Computed values

At the rev-vdW-DF2 level, an adlayer of Al(CH3) on Al/Cu-terminated η2-CuAl(001) (axes b < c < a) (1.23 nm² cell) (remark: not checked against measurements; the surface itself rearranges; at best metastable in rev-vdW-DF2) shows a mean formation energy per adsorbate (11.4 per nm², against Al(s), CH4(g) and H2(g)) of 0.69 eV.